Calculated properties

Calculations on a pair of neutral Na and Au atoms in vacuum (spin-polarized (unrestricted), lowest state found) with scalar-relativistic Hartree-Fock (remark: unlike r2SCAN's) yield a 2M_S at R = 1.2 Å of 2.
With scalar-relativistic ωB97M-V, we obtain for a pair of neutral Mg and Lu atoms in vacuum (spin-polarized (unrestricted), lowest state found) (remark: unlike r2SCAN's) a 2M_S at R = 2 Å of 3, a 2M_S at R = 2.2 Å of 3 and a 2M_S at R = 2.4 Å of 1.
Calculations on a pair of neutral Kr and Nb atoms in vacuum (spin-polarized (unrestricted), lowest state found) with scalar-relativistic r2SCAN yield a 2M_S at R = 1.3 Å of 1, a 2M_S at R = 1.4 Å of 3, a 2M_S at R = 1.5 Å of 3, a 2M_S at R = 1.6 Å of 5, a 2M_S at R = 1.8 Å of 5 and a 2M_S at R = 2 Å of 5.
With scalar-relativistic r2SCAN, we obtain for a pair of neutral Ar and Ni atoms in vacuum (spin-polarized (unrestricted), lowest state found) a 2M_S at R = 0.5 Å of 0.00, a 2M_S at R = 0.6 Å of 0.00, a 2M_S at R = 0.7 Å of 0.00, a 2M_S at R = 0.8 Å of 0.00, a 2M_S at R = 0.9 Å of 0.00 and a 2M_S at R = 1 Å of 0.00.
With scalar-relativistic CCSD(T), we obtain for a pair of neutral Kr and In atoms in vacuum (spin-polarized (unrestricted), lowest state found) (remark: unlike r2SCAN's) a 2M_S at R = 0.6 Å of 1 and a 2M_S at R = 0.7 Å of 1.
With scalar-relativistic r2SCAN, we obtain for a pair of neutral Fe and Cs atoms in vacuum (spin-polarized (unrestricted), lowest state found) a 2M_S at R = 0.7 Å of 1, a 2M_S at R = 0.8 Å of 1, a 2M_S at R = 0.9 Å of 1, a 2M_S at R = 1 Å of 1, a 2M_S at R = 1.1 Å of 1 and a 2M_S at R = 1.2 Å of 1.
Calculations on an isolated pair of neutral Mg and Ar atoms (lowest electronic state found, spin-unrestricted) with scalar-relativistic r2SCAN yield a 2M_S at R = 1.1 Å of 0.00, a 2M_S at R = 1.2 Å of 0.00, a 2M_S at R = 1.3 Å of 0.00, a 2M_S at R = 1.4 Å of 0.00, a 2M_S at R = 1.5 Å of 0.00 and a 2M_S at R = 1.6 Å of 0.00.
Calculations on a pair of neutral Al and Fe atoms in vacuum (spin-polarized (unrestricted), lowest state found) with scalar-relativistic CCSD(T) (remark: less sure, as one determinant describes the pair poorly; unlike r2SCAN's) yield a 2M_S at R = 1.2 Å of 1 and a 2M_S at R = 1.3 Å of 1.
Calculations on a pair of neutral S and Co atoms in vacuum (spin-polarized (unrestricted), lowest state found) with scalar-relativistic r2SCAN yield a 2M_S at R = 0.2 Å of 1, a 2M_S at R = 0.25 Å of 1, a 2M_S at R = 0.3 Å of 1, a 2M_S at R = 0.4 Å of 1, a 2M_S at R = 0.45 Å of 1 and a 2M_S at R = 0.5 Å of 1.
Calculations on a pair of neutral Na and Ti atoms in vacuum (spin-polarized (unrestricted), lowest state found) with scalar-relativistic r2SCAN yield a 2M_S at R = 1.5 Å of 3, a 2M_S at R = 1.6 Å of 3, a 2M_S at R = 1.8 Å of 3, a 2M_S at R = 2 Å of 3, a 2M_S at R = 2.2 Å of 3 and a 2M_S at R = 2.4 Å of 3.
Calculations on a pair of neutral Co and Rb atoms in vacuum (spin-polarized (unrestricted), lowest state found) with scalar-relativistic r2SCAN yield a 2M_S at R = 2.2 Å of 2 and a 2M_S at R = 2.4 Å of 2.
With scalar-relativistic r2SCAN, we obtain for an isolated pair of neutral Se and Lu atoms (lowest electronic state found, spin-unrestricted) a 2M_S at R = 0.35 Å of 1, a 2M_S at R = 0.4 Å of 1, a 2M_S at R = 0.45 Å of 1, a 2M_S at R = 0.5 Å of 1, a 2M_S at R = 0.6 Å of 1 and a 2M_S at R = 0.7 Å of 1.